Computed values

When gallium monoiodide (Fm3̄m) is calculated with r2SCAN+D4, the magnetic moment is 0.00 Bohr magnetons per atom.
We ran r2SCAN on the (101̄2) surface of Ca₉In₃O₂ (P3̄m1) and found that its electron work function is 2.90 eV.